Computed values

At the r2SCAN+rVV10 level, a 4-atom In cluster on bare GaN(10-10) (lowest flat-lying form) shows a minimum In-In interatomic distance in the cluster of 2.86 Å, a nearest-neighbor distance to a surface N atom of 2.26 Å, a Q_Bader of the cluster of 1.40 e, a Hirshfeld-partitioned net spin moment on the supported cluster of 0.0 μ_B and a binding energy of the cluster to the surface, relative to the free cluster in the same frozen geometry (positive if bound) of 6.63 eV.